DFT results

Formula  Space group  Theory  Lowest optical phonon at the zone centre (negative if imaginary) [cm⁻¹]
NbIrZn  Cmcm, no. 63  PBEsol  80.40